mBJ run on rhombohedral Cl3H4NPb (space group R3), pressure: 8 GPa finished: calculated bandgap = 2.94 eV
DFT (r2SCAN) run on rhombohedral NiTe (space group R3m), fixed PdTe cell finished: average nearest-neighbor distance = 2.610 Å, average of the 7 shortest interatomic distances from the Ni site = 2.687 Å